[MACE-MPA-0+D3(BJ) (machine-learned potential)] Pb2CO2 [No. 119] (remark: without LO-TO splitting): highest phonon wavenumber at q = 0 (without LO–TO splitting) = 512 cm^-1
[PBE+D3] Mg2Pb [No. 225] (remark: without LO-TO splitting): highest phonon wavenumber at q = 0 (without LO–TO splitting) = 201 cm^-1
[SevenNet-l3i5 (machine-learned potential)] Pb2AlNbO6 [No. 123] (remark: without LO-TO splitting): highest phonon wavenumber at q = 0 (without LO–TO splitting) = 683 cm^-1
[SCAN] ScInN2 [P-4m2] (remark: without LO-TO splitting): highest phonon wavenumber at q = 0 (without LO–TO splitting) = 595 cm^-1
[DFT-PBE] NaCl-type LaSb (remark: without LO-TO splitting): highest phonon wavenumber at q = 0 (without LO–TO splitting) = 117 cm^-1
[EAM (force field)] auricupride (Cu3Au) (remark: without LO-TO splitting): highest phonon wavenumber at q = 0 (without LO–TO splitting) = 223 cm^-1
[DFT (LDA)] LiPdAl2 [No. 225] (remark: without LO-TO splitting): highest phonon wavenumber at q = 0 (without LO–TO splitting) = 451 cm^-1
[DFT (LDA)] Pt2S3Se [No. 156] (remark: without LO-TO splitting): highest phonon wavenumber at q = 0 (without LO–TO splitting) = 341 cm^-1
[DFT-PBEsol] In5Sb3As2 [No. 119] (remark: without LO-TO splitting): highest phonon wavenumber at q = 0 (without LO–TO splitting) = 207 cm^-1
[MACE-MPA-0 (machine-learned potential)] cubic PbHfO3 (remark: without LO-TO splitting): highest phonon wavenumber at q = 0 (without LO–TO splitting) = 529 cm^-1
[DFT-PBE] KYS2 [No. 166], biaxially strained by +3% in the (0001) plane (remark: without LO-TO splitting): highest phonon wavenumber at q = 0 (without LO–TO splitting) = 249 cm^-1
[PET-OMat-S (machine-learned potential)] Cu2Co3Ni3 [R-3m] (remark: without LO-TO splitting): highest phonon wavenumber at q = 0 (without LO–TO splitting) = 264 cm^-1
[revPBE+D3(BJ)] rutile SnO2 [P42/mnm], at 5 GPa (remark: without LO-TO splitting): highest phonon wavenumber at q = 0 (without LO–TO splitting) = 742 cm^-1 [experimental value: SnO2 (rutile, P42/mnm) at ambient pressure: highest zone-centre phonon = 782 cm⁻¹ (single crystal, B2g)]
[PET-OMat-S (machine-learned potential)] Co2Ni [No. 8] (remark: without LO-TO splitting): highest phonon wavenumber at q = 0 (without LO–TO splitting) = 286 cm^-1
[DFT-PBE] LaAlH6 [No. 166] (remark: without LO-TO splitting): highest phonon wavenumber at q = 0 (without LO–TO splitting) = 1617 cm^-1
[DFT-PBEsol] rock-salt TiN, +1% strain applied along the [110] axis (remark: without LO-TO splitting): highest phonon wavenumber at q = 0 (without LO–TO splitting) = 540 cm^-1